First-principles data

LaBSe3 [Pna21] by r2SCAN => static dielectric constant ε0 15.9
tetragonal CdKAs [#129], 300 K by r²SCAN+rVV10 => frequency at which the normalised accumulated lattice thermal conductivity reaches 50% 37 cm^-1, frequency at which the normalised accumulated lattice thermal conductivity reaches 90% 112 cm^-1
monoclinic YTeO4F [#12] by r2SCAN => average on-site force constant of Y 225 N/m, average on-site force constant of Te 862 N/m, average on-site force constant of O 242 N/m, average on-site force constant of F 104 N/m
hexagonal Ca4OCl6 [#186] by r2SCAN => wavenumber of the highest-lying longitudinal polar phonon 476 cm^-1
beta-Li3PO4 [Pmn21], at 300 K by r2SCAN => a-axis phonon thermal conductivity κph 16 W/mK, b-direction phonon thermal conductivity kph 13 W/mK, κ_lat (c axis) 21 W/mK
Sr2OTe [P4/nmm], at 300 K by r²SCAN+rVV10 => frequency at which the normalised accumulated lattice thermal conductivity reaches 50% 58 cm^-1, frequency at which the normalised accumulated lattice thermal conductivity reaches 90% 150 cm^-1
LiCaGaF6 [P-31c], holes by r²SCAN + spin-orbit coupling (remark: The holes are so heavy that they may hop rather than move in bands, which the calculation assumes) => Seebeck coefficient (1e+18 cm⁻³ doping, 600 K) 959 μV/K, Seebeck coefficient (1e+19 cm⁻³ doping, 600 K) 761 μV/K, Seebeck coefficient (1e+20 cm⁻³ doping, 600 K) 563 μV/K, Seebeck coefficient (1e+21 cm⁻³ doping, 600 K) 365 μV/K
Ba2ZrMoO6 [I4/mmm] by r²SCAN+U => Ba RMS displacement per axis at 0 K 0.036 Å, Zr RMS displacement per axis at 0 K 0.031 Å, Mo RMS displacement per axis at 0 K 0.030 Å, O RMS displacement per axis at 0 K 0.060 Å
LaNiGa3 [I4mm] by r2SCAN => phonon energy at which the cumulative resistivity at 77 K reaches 50% of its total 11 meV
monoclinic ZnBa2SbP [#11] by r²SCAN and r²SCAN+rVV10 => high-frequency dielectric constant 9.29, ionic dielectric constant ε_ion 8.70, index of refraction (n) 3.05, refractive index anisotropy (Δn) 0.709, sub-gap reflectivity R 0.256, electronic polarizability 29.4 Å³ per formula unit
triclinic AuBaF6 [#2] by r2SCAN => vibrational Helmholtz free energy at 50 K 45 meV per atom, vibrational Helmholtz free energy at 100 K 41 meV per atom, vibrational Helmholtz free energy at 200 K 25 meV per atom, vibrational Helmholtz free energy at 298 K 0.0 meV per atom, vibrational Helmholtz free energy at 600 K -118 meV per atom, vibrational Helmholtz free energy at 1000 K -333 meV per atom
ZnScAlO4 [Imma], at 600 K by r2SCAN => median mean free path of heat carriers 33 nm, median heat-carrier speed 4.1 km s⁻¹, median phonon lifetime (heat-carrying modes) 7.3 ps
orthorhombic SnZnCu2Te2Se2 [#42], 300 K by r²SCAN+rVV10 => lattice thermal conductivity along the a axis within a single 100 nm grain 3.8 W/mK, κL ∥ b (within one 100 nm grain) 3.6 W/mK, lattice thermal conductivity κL of an individual 100 nm crystallite along the c axis 2.7 W/mK
YNbPt2Sn2 [Pmn21] by r2SCAN (remark: signs depend on the cell's orientation) => nonlinear optical coefficient d32 -38.2 pm/V, nonlinear optical coefficient d33 -33.0 pm/V, nonlinear optical coefficient d31 21.8 pm/V
NiMnTi2O6 [R3], at 600 K by r²SCAN+U => frequency at 50% cumulative lattice thermal conductivity for 100 nm grains 96 cm^-1, frequency at 90% cumulative lattice thermal conductivity for 100 nm grains 247 cm^-1
orthorhombic Ca2BN2H [#62], mobile electrons by HSE06 + spin-orbit coupling => Seebeck coefficient (1e+18 cm⁻³ doping, 300 K) -606 μV/K, Seebeck coefficient (1e+19 cm⁻³ doping, 300 K) -408 μV/K, Seebeck coefficient (1e+20 cm⁻³ doping, 300 K) -216 μV/K, Seebeck coefficient (1e+21 cm⁻³ doping, 300 K) -67 μV/K
BaAg2SnSe4 [I222] by r²SCAN+rVV10 and r²SCAN => averaged LO-phonon energy ELO 16 meV
orthorhombic ZnBaF4 [#36] by r2SCAN (remark: signs depend on the cell's orientation) => optical-phonon contribution to the Pockels tensor element r42 1.26 pm/V, optical-phonon contribution to the Pockels tensor element r33 -1.21 pm/V, optical-phonon contribution to the Pockels tensor element r13 -0.68 pm/V, optical-phonon contribution to the Pockels tensor element r23 0.47 pm/V, optical-phonon contribution to the Pockels tensor element r51 0.10 pm/V
NiCaSi2O6 clinopyroxene by r²SCAN+U => average on-site force constant of Ca 132 N/m, average on-site force constant of Ni 202 N/m, average on-site force constant of Si 729 N/m, average on-site force constant of O 322 N/m
monoclinic HfPbTl2S4 [#15] by r²SCAN+rVV10 => square root of the a-axis mean-square displacement of Hf at 298 K 0.104 Å, rms displacement of Hf along the b axis at 298 K 0.089 Å, Hf c-axis RMS displacement at 298 K 0.093 Å, square root of the a-axis mean-square displacement of S at 298 K 0.110 Å, rms displacement of S along the b axis at 298 K 0.103 Å, S c-axis RMS displacement at 298 K 0.109 Å
Zr6CuTe2 [P-62m] by r2SCAN => (1/ρ)(dρ/dT) at 300 K 0.36 % per K, 77 K resistivity 8.8 micro-ohm cm, ρ_wire (8 nm, 300 K, best of three axes) 32 micro-ohm cm, current-weighted MFP at 300 K 6.9 nm, Drude momentum relaxation time at 300 K 17 fs, electronic heat conductivity λe at 300 K by the Wiedemann–Franz–Lorenz law 13 W/mK
monoclinic Sn3Ba2S8 [#12] by r²SCAN+rVV10 => phonon cutoff frequency 357 cm^-1, frequency of the highest longitudinal optical (LO) mode at the Γ point 357 cm^-1, average phonon wavenumber 183 cm^-1, Debye temperature from the mean phonon frequency 351 K, largest phonon band gap 0 cm^-1, zero-point energy (ZPE) 34.0 meV per atom
triclinic H5As3O10 [#2] by r²SCAN+rVV10 and r²SCAN => orientationally averaged clamped-ion permittivity 2.92
cubic RhNbGe [#216], p-type conduction by HSE06 + spin-orbit coupling => Seebeck coefficient (1e+18 cm⁻³ doping, 600 K) 727 μV/K, Seebeck coefficient (1e+19 cm⁻³ doping, 600 K) 530 μV/K, Seebeck coefficient (1e+20 cm⁻³ doping, 600 K) 338 μV/K, Seebeck coefficient (1e+21 cm⁻³ doping, 600 K) 182 μV/K